First-principles data

Within r2SCAN+rVV10, the (110) facet of tetragonal BeZnTe$_2$ (space group I$\bar{4}$2d, No. 122) is found to have an ionization potential of 5.5 eV.